Q: What does PBEsol give for PtRhCu6 in P-6m2?
A: The volume per atom is 12.2 Å3/atom.

Task: estimate the r²SCAN result for rock-salt scandium monoarsenide ((001) plane strained biaxially by -2.4%).
Answer: ρ_0λ along c 50.94 10⁻¹⁶ Ω m², strain energy 18.14 meV atom⁻¹ and average in-plane normal stress (+ tensile, − compressive) -6.301 GPa

Q: What does WC give for BeZnS2 in P3m1, No. 156?
A: The formation energy from the elements is -0.93 eV/atom.

Task: estimate the PBE result for TiWRuAg in P4mm, No. 99 (remark: doubtful: it includes the strain energy of another functional's geometry).
Answer: formation energy from the elements 0.04 eV/atom